DFT results

Crystal, Symmetry, Functional, Average volume per atom [A^3/atom]
trigonal Sc3RuRh2, No. 164, LDA, 15.6